Within DFT-PBEsol, Pb incorporated on the In sublattice (PbIn) (next to 4 P) in monoclinic In₂Ga₂P₃As [Cm] (1 out of 8) (remark: doubtful) is found to have a net magnetic moment of the simulation cell (spin only) of 0.383 μB and a largest local spin magnetic moment μ_spin of 0.052 μB.
Within r²SCAN+D3(BJ), Pt incorporated on the Ta sublattice (PtTa) (site 1 of 2) in 6R-TaSe₂ [R3m] (1 out of 8) is found to have an electronic density of states near the Fermi level (within about 0.4 eV) of 0.498 states/eV per atom.
The (001) surface of tetragonal SrPt₂Zn₄ intermetallic [P4₂/mnm] (10.3-Å-thick slab) was studied in DFT (r2SCAN) (remark: doubtful), where its work function equals 3.8 eV.
The (11-20) surface of AuInBi [P63mc] (9.0 Å film) was studied in hybrid DFT (HSE06) (remark: doubtful), where its work function equals 3.8 eV.
Within PET-OMat-S (machine-learned potential), orthorhombic In₈Bi₇P (indium bismuth phosphide) [Imm2] is found to have an ω_max(Γ) of the simulation cell of 245.9 1/cm and an alloy formation enthalpy from the P42/mnm parent compounds InBi and InP of 26.69 meV atom⁻¹.
trigonal Nb₁₂Ga₆B₅C [P3̄1m] was studied in DFT (r2SCAN), where its volume per atom equals 15 Å3/atom.
Within DFT-PBEsol, a (110) film of Ta3In (about 7 Å thick, with Pb for the outermost In) is found to have a work function of 4.6 eV.
Within DFT (r2SCAN), a neutral Ni interstitial (Niᵢ) in monoclinic Hf₂Ni₂Si₃ (hafnium nickel silicide) [P2₁/m] (periodic cell with 28 atoms) is found to have an electronic density of states near the Fermi level (within about 0.4 eV) of 0.372 states/eV per atom.
Within N12, monoclinic La₃Pt₄Zn₄ intermetallic [C2/m] is found to have an electronic density of states near the Fermi level (within about 0.4 eV) of 0.540 states/eV per atom.
Within DFT (r2SCAN), Ta incorporated on the Ti sublattice (TaTi) in cubic TiAuAl intermetallic [F4̄3m] (1 out of 8) is found to have a cell parameter a of 6.078 Å, an average bond length at the dopant site (4 nearest neighbors) of 2.636 Å and a relative change in mean atomic volume of 0.477 %.
Neutral Pd on the Zn site (PdZn) in tetragonal Pd₈Zn₂P (palladium zinc phosphide) [P4/mmm] (pure-element reservoirs, 44-atom supercell) was studied in r²SCAN+D3(BJ)-ATM, where its E_f equals 1.0 eV.
The (11-20) surface of BiGaO3 [R-3] (5.2 Å film) was studied in r²SCAN+D3(BJ)-ATM, where its calculated band-gap energy equals 3.6 eV.
The (112̄0) surface of rhombohedral AgAl₇ intermetallic [R3̄m] (5.7-Å-thick slab) was studied in HSEsol (remark: doubtful), where its electronic density of states near the Fermi level (within about 0.2 eV) equals 0.364 states/eV per atom.
monoclinic Y₃Sc₂AlIn₂N₈ [P2/m] was studied in DFT-PBEsol, where its average distance from Sc to its 6 nearest neighbors equals 2.319 Å and its average distance from Al to its 6 nearest neighbors equals 2.229 Å.
cubic CuBC₄N₄ [P4̄3m] was studied in DFT (LDA), where its calculated largest gap near EF equals 3.338 eV and its calculated electronic gap between occupied and empty levels equals 3.338 eV.
tetragonal Sr₂ScO₃Cl [P4/nmm] was studied in DFT-PBEsol, where its hole conductivity effective mass (directional harmonic mean) equals 1.689 m_0, its polycrystalline shear modulus in the Voigt-Reuss-Hill approximation equals 45.99 GPa, its Young's modulus E in the Hill approximation equals 116.0 GPa, its elastic stiffness coefficient c11 equals 157.8 GPa and its elastic stiffness coefficient c12 equals 70.54 GPa.
A neutral Au interstitial (Auᵢ) in tetragonal Hf₄AuS₈ (hafnium gold sulfide) [I4̄m2] (periodic cell with 26 atoms) was studied in DFT (r2SCAN), where its electronic density of states near the Fermi level (within about 0.4 eV) equals 0.325 states/eV per atom.
Within SG4, the (101̄1) surface of rhombohedral Pt₂Sn₃ intermetallic [R3̄c] (5.6-Å-thick slab) is found to have an electronic density of states near the Fermi level (within about 0.2 eV) of 0.464 states/eV per atom.
Within DFT (r2SCAN), P incorporated on the In sublattice (PIn) in chalcopyrite AgInTe₂ (1 out of 8) is found to have a cell parameter a of 6.519 Å, a lattice parameter c of 12.76 Å, an average bond length at the dopant site (4 nearest neighbors) of 2.735 Å and a relative change in mean atomic volume of -0.607 %.
Within DFT-PBEsol, Zr incorporated on the Nb sublattice (ZrNb) in cubic BaNbO₃ (25% Zr substitution) is found to have an electronic density of states near the Fermi level (within about 0.4 eV) of 0.244 states/eV per atom.
Within PET-OMat-S (machine-learned potential), the (11-20) surface of Ru2Co3Ni [P3m1] (7.8 Å film) is found to have a surface energy per unit area of 2.5 J m-2.
Within hybrid DFT (HSE06), the (010) surface of monoclinic InGaNAs [Cm] (5.5-Å-thick slab) is found to have an ionisation energy of 5.1 eV.
The (11-20) surface of AlB2 [P6/mmm] (7.5 Å film) was studied in vdW-DF3-opt2, where its surface energy per unit area equals 2.3 J m-2.
Within hybrid DFT (HSE06), the (112̄0) surface of rhombohedral AuAg₃In intermetallic [R3m] (10.4-Å-thick slab) is found to have a work function of 4.1 eV.
monoclinic La₂PdAl₂ intermetallic [C2/m] was studied in HISS, where its calculated band-gap energy equals 0.0 eV.
Within rVV10, trigonal S [P3₂] is found to have a calculated largest gap near EF of 1.716 eV and a calculated electronic gap between occupied and empty levels of 1.716 eV. Experiment gives S (Fddd) a band gap of 2.65 eV (298 K).
The (001) surface of tetragonal Sc₄O₅ (scandium oxide) [I4/m] (8.6-Å-thick slab) was studied in hybrid DFT (HSE06) (remark: doubtful: it includes the strain energy of another functional's geometry), where its surface energy per unit area equals 0.9 J m-2.
Within hybrid DFT (HSE06), Hf incorporated on the Ca sublattice (HfCa) in orthorhombic Ca₂MgCu₃Sn₄ intermetallic [C222] (1 out of 6) is found to have an electronic density of states near the Fermi level (within about 0.4 eV) of 0.245 states/eV per atom.
Within DFT (r2SCAN), the (100) surface of tetragonal Mg₅In₂Ga intermetallic [I4/mmm] (11.1-Å-thick slab) is found to have an average nearest-neighbor distance of 2.991 Å, a distance between the top and bottom atomic planes of the slab of 9.374 Å and a closest atom–atom distance of 2.793 Å.
Within DFT-PBEsol, tetragonal Fe₆IrPtAl₈ intermetallic [I4/mmm] is found to have a formation enthalpy of -0.5 eV atom⁻¹.
Within LAK, Ti incorporated on the Sc sublattice (TiSc) (next to 4 Pt and 4 Rh) in tetragonal Sc₃Rh₂Pt intermetallic [P4/mmm] (16.7% Ti substitution) is found to have an electronic density of states near the Fermi level (within about 0.4 eV) of 0.648 states/eV per atom.
A neutral La vacancy in LaSe2 [C2/m] (24-atom cell, Se-rich) was studied in DFT (r2SCAN), where its E_f equals 2.8 eV.